compound & space group & case & theory & remark & result \\
\hline
zirconium niobium nitride Zr2NbN3 & I4/mmm & +1.5% uniaxial deformation along [001] & PBEsol & - & density of states within about 0.2 eV of the Fermi energy 0.403 states/eV per atom \\
Nb3TaC2N2 & I4/mmm & - & SCAN & - & density of states within about 0.2 eV of the Fermi energy 0.405 states/eV per atom \\
titanium tungsten carbide Ti2WC3 & I4/mmm & - & PBE & - & density of states within about 0.2 eV of the Fermi energy 0.356 states/eV per atom \\
VWS2Se2 & - & sheet, +1% uniaxial strain in its plane, at right angles to a shortest lattice vector & PBEsol & - & density of states within about 0.2 eV of the Fermi energy 0.572 states/eV per atom; energy relative to the unstrained structure 0.919 meV per atom; uniaxial stress as force per unit width (positive for tension) 1.070 N/m \\
LuRuB & P-62m & - & AM05 & - & density of states within about 0.2 eV of the Fermi energy 0.727 states/eV per atom \\
niobium zirconium titanium silicide NbZrTi2Si4 & Pmmm & - & PBE & - & density of states within about 0.2 eV of the Fermi energy 0.535 states/eV per atom \\
tetragonal BaNi2As2 & I4/mmm & +3% uniaxial strain along [001] & PBEsol & - & density of states within about 0.2 eV of the Fermi energy 0.799 states/eV per atom; energy relative to the unstrained structure 1.824 meV per atom; axial stress under uniaxial loading (tensile positive) 0.942 GPa \\
1T-chromium diselenide & - & +3% uniaxial deformation along [11-20] & rVV10 & - & density of states within about 0.2 eV of the Fermi energy 0.612 states/eV per atom; mean Fermi velocity ⟨vF⟩ 3.656 10⁵ m/s; spin polarization around the Fermi energy 65.76 %; highest spin moment of any atom 2.440 Bohr magnetons; energy relative to the unstrained structure 4.604 meV per atom; axial stress under uniaxial loading (tensile positive) 2.345 GPa \\
ZrV intermetallic & Cmmm & - & WC & not the ground state & density of states within about 0.2 eV of the Fermi energy 1.774 states/eV per atom; mean Fermi velocity ⟨vF⟩ 3.317 10⁵ m/s; spin polarization around the Fermi energy -7.74 %; highest spin moment of any atom 0.718 Bohr magnetons \\
Mo3Mn3IrPt intermetallic & Pm & (001)-plane biaxial strain: +4.5%, cell clamped out of plane & LDA & - & density of states within about 0.2 eV of the Fermi energy 1.202 states/eV per atom; energy relative to the unstrained structure 101.3 meV per atom; ⟨σ∥⟩ (tension positive) 24.64 GPa \\
NbTi & Pm-3m & on the lattice of NbRu & RPBE & - & density of states within about 0.2 eV of the Fermi energy 1.666 states/eV per atom; mean Fermi velocity ⟨vF⟩ 4.476 10⁵ m/s \\
cobalt nickel arsenide CoNiAs2 & P-3m1 & -2.4% axial strain along [11-20] at fixed cross-section & PBE & - & density of states within about 0.2 eV of the Fermi energy 0.652 states/eV per atom; mean Fermi velocity ⟨vF⟩ 4.411 10⁵ m/s; energy relative to the unstrained structure 5.351 meV per atom; axial stress under uniaxial loading (tensile positive) -5.283 GPa \\